Computed values

Task: estimate the r2SCAN+rVV10 result for bis(ethylcyclopentadienyl)ruthenium adsorbed on a full inhibitor layer of bis(dimethylamino)dimethylsilane (bound by SiMe2(NMe2)2 + H* → SiC4H12N* + C2H7N; 2.0 per nm²), less one molecule per cell, on β-Si₃N₄(0001) with surface group densities of 6.0 nm⁻² (OH) and 6.0 nm⁻² (NH) (1.50 nm² cell) (remark: not checked against measurements; the slab has a lower form).
Answer: molecular adsorption energy (negative if bound) -1.15 eV

Q: What does RPBE//r2SCAN+rVV10 give for chlorotrimethylsilane adsorbed on TiN(100) (clean surface) (1.16 nm² cell) (remark: not checked against measurements; its electronic state is in doubt)?
A: The molecular adsorption energy (negative if bound) is 0.37 eV.

Q: What does optB88-vdW//r2SCAN+rVV10 give for HfCl4 adsorbed on a full inhibitor layer of 1,3-dimethylimidazol-2-ylidene (bound by IMe + H* → C5H9N2*; 0.7 per nm²) on amorphous SiO₂ with 4.1 OH per 100 Å² of surface (1.45 nm² cell) (remark: not checked against measurements; includes a rearrangement of the surface; one patch of a glass that a learned potential made; the slab has a lower form)?
A: The molecular adsorption energy (negative if bound) is -2.23 eV.

Task: estimate the optB88-vdW//r2SCAN+rVV10 result for tricarbonyl(2,3-dimethylbutadiene)ruthenium adsorbed on a full inhibitor layer of acetylacetone (enol) (bound by Hacac → C5H7O2* + ½ H2; 2.5 per nm²), less one molecule per cell, on Ru(0001) (clean surface) (1.57 nm² cell) (remark: not checked against measurements; it binds more strongly between the inhibitors; the inhibitors move aside, over an unknown barrier).
Answer: molecular adsorption energy (negative if bound) -0.90 eV

Task: estimate the rev-vdW-DF2//r2SCAN+rVV10 result for HfI4 adsorbed on a full inhibitor layer of butylphosphonic acid (bound by BuPO3H2 → PC4H10O3* + ½ H2; 5.4 per nm²) on W(110) (clean surface) (1.48 nm² cell) (remark: not checked against measurements).
Answer: molecular adsorption energy (negative if bound) -0.57 eV

Task: estimate the r2SCAN+rVV10 result for tetrakis(ethylmethylamido)hafnium adsorbed on a full inhibitor layer of butanethiol (bound by BuSH + OH* → C4H9S* + H2O; 3.3 per nm²) on amorphous HfO₂ with 6.7 OH per 100 Å² of surface (1.19 nm² cell) (remark: not checked against measurements; one patch of a glass that a learned potential made).
Answer: molecular adsorption energy (negative if bound) -0.85 eV

Task: estimate the optB88-vdW//r2SCAN+rVV10 result for MoCl5 adsorbed on a full inhibitor layer of butanal (bound by butanal → C4H7O* + ½ H2; 5.9 per nm²) on Mo(110) (clean surface) (1.54 nm² cell) (remark: not checked against measurements; it binds more strongly between the inhibitors; the adsorbed precursor is ionized, so this holds only at about one per cell).
Answer: molecular adsorption energy (negative if bound) -1.57 eV

Task: estimate the optB88-vdW//r2SCAN+rVV10 result for dichlorobis(cyclopentadienyl)hafnium adsorbed on a full inhibitor layer of acetylacetone (enol) (bound by Hacac → C5H7O2* + ½ H2; 2.7 per nm²) on Cu(111) (clean surface) (1.48 nm² cell) (remark: not checked against measurements; the inhibitors move aside, over an unknown barrier).
Answer: molecular adsorption energy (negative if bound) -1.03 eV

Task: estimate the rev-vdW-DF2//r2SCAN+rVV10 result for tetrakis(dimethylamido)titanium adsorbed on a full inhibitor layer of butanethiol (bound by BuSH + OH* → C4H9S* + H2O; 2.7 per nm²), less one molecule per cell, on amorphous TiO₂ with 4.1 OH per 100 Å² of surface (1.46 nm² cell) (remark: not checked against measurements; one patch of a glass that a learned potential made).
Answer: molecular adsorption energy (negative if bound) -1.32 eV

Q: What does r2SCAN+rVV10 give for H2 adsorbed on H-terminated Si(100)-(2×1), one H per surface dimer atom (1.18 nm² cell) (remark: not checked against measurements)?
A: The molecular adsorption energy (negative if bound) is -0.04 eV.

Q: What does rev-vdW-DF2//r2SCAN+rVV10 give for MoCl5 adsorbed on a full inhibitor layer of aniline (bound by aniline + OH* → C6H6N* + H2O; 2.3 per nm²) on hydroxylated monoclinic ZrO₂(-111) facet bearing 4.5 bridging OH groups per square nanometer (1.33 nm² cell) (remark: not checked against measurements)?
A: The molecular adsorption energy (negative if bound) is -1.50 eV.

Q: What does r2SCAN+rVV10 give for H2 adsorbed on a full inhibitor layer of benzenethiol (bound by PhSH + OH* → C6H5S* + H2O; 2.7 per nm²) on amorphous Al₂O₃ with 7.2 OH per 100 Å² of surface (1.11 nm² cell) (remark: this method missed its lab check on layers' densities and losses; includes a surface proton's move; one patch of a glass that a learned potential made; the reference surface relaxed to a lower form; the slab has a lower form)?
A: The molecular adsorption energy (negative if bound) is -0.05 eV.